HSE12s predicts that trigonal MgZn2SeTe2 (P3m1) has a calculated smallest direct gap of 1.623 eV.
WC predicts that trigonal Sr3OSe2 (P-3m1) (in the Sr3OS2 lattice) has a calculated smallest direct gap of 2.561 eV.